Ba2 Bi1 In1 O6 [Fm3̄m, cubic]
functional: HSE06
calculated least direct gap: 0.89 eV